1. CaMgAgGaSe4 (I-4): DFT-r2SCAN hole mass (harmonic mean over directions) 1.996 m_e, shear modulus (Hill average) 10.58 GPa, Young's modulus (Hill average) 29.51 GPa, energy of mixing from Mg2AgGaSe4 and Ca2AgGaSe4 in the I-42m structure -1.471 meV/atom, Poisson's ratio (Hill average) 0.395, longitudinal speed of sound in a polycrystal 3.815 km/s
2. ScIn3Ga2Al4N10 (C2): MS0 (remark: doubtful: it includes the strain energy of another functional's geometry) formation energy -0.82 eV per atom
3. LaUAs2 (P4/mmm), (110) surface, 11.8 Å film: SevenNet-0 (machine-learned potential) surface energy 0.58 J/m²
4. Zr3TiV6Ir2 (R3m): DFT-PBEsol density of states within about 0.4 eV of the Fermi level 0.866 states/eV per atom, shear modulus (Hill average) 72.19 GPa, Young's modulus (Hill average) 192.6 GPa, highest zone-centre vibration of the computed cell 362.9 cm⁻¹, energy of mixing from Zr2V3Ir and Ti2V3Ir in the R-3m structure 5.926 meV/atom, Poisson's ratio (Hill average) 0.334
5. Nb2Pt3S6Se4 (P3m1), neutral S vacancy (V_S) (site 1 of 6), 45-atom supercell, referenced to the pure elements: r2SCAN+D3(BJ) formation energy 2.16 eV
6. Ge-III, Be at a substitutional site (Be_Ge) (site 2 of 2), sublattice concentration 1/24: optB86b-vdW (remark: doubtful: it includes the strain energy of another functional's geometry) substitution energy 1.37 eV
7. Rb2OsO4 (I-42m), (101) face, slab thickness = 15.2 Å: DFT-HSE06 mean distance to the nearest neighbour 2.067 Å, distance between the film's outermost nuclei 12.75 Å, shortest distance between two atoms 1.769 Å
8. In4GaP2As3 (P1), Sn-on-P substitution (Sn_P) (next to 1 Ga and 3 In), sublattice concentration 1/6: PBEsol+D3(BJ) (remark: doubtful: it includes the strain energy of another functional's geometry) substitution energy 1.40 eV
9. TiV2N (P4/nmm), neutral N vacancy (Vac_N), 32-atom host supercell: HSEsol density of states within about 0.4 eV of the Fermi level 0.642 states/eV per atom
10. Al5N4As (Cm), neutral Al vacancy (V_Al) (next to 4 N), 30-atom host supercell: mBEEF density of states within about 0.4 eV of the Fermi level 0.173 states/eV per atom
11. HfZr2Co3 (P-3m1), (10-10) face, slab thickness = 11.5 Å: DFT-HSE06 (remark: doubtful) magnetic moment 0.46 μB per atom
12. ZrCoNiZn (F-43m), neutral Zr vacancy (V_Zr), 32-atom host supercell: DFT-PBEsol density of states within about 0.4 eV of the Fermi level 0.752 states/eV per atom